Calculated properties

According to ωB97M-V/C-PCM//B3LYP-D4, H3PO4-induced Zr–N bond rupture in the oxidized zirconium nitride surface model Zr(OH)3-NH2 under aqueous conditions (3 additional explicit waters, etchant concentration 1 mol/L, via initial coordination of the entering group to the metal) (remark: this method missed its lab check; the change with temperature is unreliable; the metal has fewer neighbors than in many solids, so may react far more easily than its film; the metal may hold too few waters; ωB97M-V's barriers on metals are below measured ones) has a log10 of the Eyring rate per bond in s⁻¹ (80 °C, 1 mol/L of etchant) of 4.1 and a log10 of the Eyring rate per bond in s⁻¹ (160 °C, 1 mol/L of etchant) of 5.6.

According to ωB97M-V/C-PCM//B3LYP-D4, hydrolysis of the Si–O bond in Si(OH)3-OZr(OH)3 (zirconium silicate cluster model) by water in aqueous solution (microsolvated by 3 additional waters, in pure water, associative channel) (remark: this method missed its lab check; the change with temperature is unreliable; the metal has fewer neighbors than in many solids, so may react far more easily than its film; the metal may hold too few waters; forms with a further bridge, which can be much lower, were left out) has a log10 of the Eyring rate per bond in s⁻¹ (80 °C, in pure water) of -0.6 and a log10 of the Eyring rate per bond in s⁻¹ (160 °C, in pure water) of 1.6.

At the r2SCAN-D4/SMD//B3LYP-D4 level, the aqueous oxidation of the Si-H bond of Si(OSiH3)3-H (a cluster model of silicon's native oxide) by HO2⁻ (3 further explicit waters, etchant at 1 mol/L, multistep oxidation) (remark: this method missed its lab check; the change with temperature is unreliable) shows a log10 of the Eyring rate per bond in s⁻¹ (80 °C, 1 mol/L of etchant) of 6.9.

At the r2SCAN-D4/SMD//B3LYP-D4 level, HF-assisted hydrolysis of the Si–Ge bond in the SiGe cluster model Si(GeH3)(OH)2-GeH3 in aqueous solution (extra explicit H2O: 3, etchant: 1 mol/L, pathway: direct, no adduct) (remark: this method missed its lab check; the change with temperature is unreliable; ωB97M-V's barriers for Ge and SiGe are far above those from measured etch rates) shows a log10 of the Eyring rate per bond in s⁻¹ (80 °C, 1 mol/L of etchant) of 0.3.

According to ωB97M-V/C-PCM//B3LYP-D4, the aqueous cleavage of the Si-F bond of Si(OSiH3)3-F (a cluster model of fluorinated SiO2) by water (helped by HF) (3 further explicit waters, etchant at 1 mol/L, associative path) (remark: this method missed its lab check; the change with temperature is unreliable) has a log10 of the Eyring rate per bond in s⁻¹ (80 °C, 1 mol/L of etchant) of -3.0.

At the LC-ωPBE-D3(BJ)/SMD//B3LYP-D4 level, the silicon nitride wet-etch step in which H2O cleaves the Si-N bond of the model cluster Si(NHSiH3)(OH)2-NHSiH3 in aqueous solution (microsolvated by 3 additional waters, in pure water, associative channel) (remark: this method missed its lab check; the change with temperature is unreliable; ωB97M-V's Si-N barriers are far below those from measured etch rates) shows a log10 of the Eyring rate per bond in s⁻¹ (80 °C, in pure water) of -2.5 and a log10 of the Eyring rate per bond in s⁻¹ (160 °C, in pure water) of -1.7.

At the LC-ωPBE-D3(BJ)/SMD//B3LYP-D4 level, the Si(NHSiH3)2F-NHSiH3 + H3O⁺ acid hydrolysis reaction in water (Si–N cleavage, silicon nitride cluster model) (3 added explicit waters, c(etchant) = 1 mol/L, along the associative path) (remark: this method missed its lab check; the change with temperature is unreliable; ωB97M-V's Si-N barriers are far below those from measured etch rates) shows a log10 of the Eyring rate per bond in s⁻¹ (80 °C, 1 mol/L of etchant) of 3.9 and a log10 of the Eyring rate per bond in s⁻¹ (160 °C, 1 mol/L of etchant) of 3.9.

According to LC-ωPBE-D3(BJ)/SMD//B3LYP-D4, the aqueous cleavage of the Si-O bond of Si(OH)2F-OSiH3 (a cluster model of SiO2) by HF with HCl (3 further explicit waters, etchant at 1 mol/L, its parts already together, associative path) (remark: this method missed its lab check; the change with temperature is unreliable) has a log10 of the Eyring rate per bond in s⁻¹ (80 °C, 1 mol/L of preassociated etchant) of 3.8.

According to LC-ωPBE-D3(BJ)/SMD//B3LYP-D4, the aqueous-phase H3PO4 attack that cleaves the Hf–O bond of the Hf-silicate model cluster Hf(OH)3-OSi(OH)3 (3 additional explicit waters, etchant concentration 1 mol/L, via initial coordination of the entering group to the metal) (remark: this method missed its lab check; the change with temperature is unreliable; the metal has fewer neighbors than in many solids, so may react far more easily than its film; the metal may hold too few waters; ωB97M-V's barriers on metals are below measured ones; forms with a further bridge, which can be much lower, were left out) has a log10 of the Eyring rate per bond in s⁻¹ (80 °C, 1 mol/L of etchant) of 3.8 and a log10 of the Eyring rate per bond in s⁻¹ (160 °C, 1 mol/L of etchant) of 5.4.

According to ωB97M-V/C-PCM//B3LYP-D4, hydrolytic cleavage of the Si–O bond in a SiF3-OGe(OH)3 cluster representing the oxide of SiGe in water (microsolvated by 3 additional waters, in pure water, associative channel) (remark: this method missed its lab check; the change with temperature is unreliable) has a log10 of the Eyring rate per bond in s⁻¹ (80 °C, in pure water) of 6.5 and a log10 of the Eyring rate per bond in s⁻¹ (160 °C, in pure water) of 5.9.

According to ωB97M-V/C-PCM//B3LYP-D4, the aqueous cleavage of the V-O bond of VO(OH)2-OVO(OH)2 (a cluster model of V2O5) by acid hydrolysis with H3O⁺ (3 further explicit waters, etchant at 1 mol/L, hydrolysis) (remark: this method missed its lab check; the change with temperature is unreliable; probably too high, as the hydronium must stay beside the bond; the metal has fewer neighbors than in many solids, so may react far more easily than its film; the metal may hold too few waters; ωB97M-V's barriers on metals are below measured ones; forms with a further bridge, which can be much lower, were left out) has a log10 of the Eyring rate per bond in s⁻¹ (80 °C, 1 mol/L of etchant) of -1.3 and a log10 of the Eyring rate per bond in s⁻¹ (160 °C, 1 mol/L of etchant) of -0.7.

At the PBE0-D3(BJ)/SMD//B3LYP-D4 level, the aqueous cleavage of the Zn-O bond of Zn(OH)(H2O)2-OZn(OH)(H2O)2 (a cluster model of an oxide of In, Ga, Zn or Sn, such as IGZO or ITO) by H2SO4 (3 further explicit waters, etchant at 1 mol/L, its parts already together, a path on which the metal first binds the new group) (remark: this method missed its lab check; the change with temperature is unreliable; the metal has fewer neighbors than in many solids, so may react far more easily than its film; the metal may hold too few waters; ωB97M-V's barriers on metals are below measured ones; forms with a further bridge, which can be much lower, were left out) shows a log10 of the Eyring rate per bond in s⁻¹ (80 °C, 1 mol/L of preassociated etchant) of 8.1 and a log10 of the Eyring rate per bond in s⁻¹ (160 °C, 1 mol/L of preassociated etchant) of 8.9.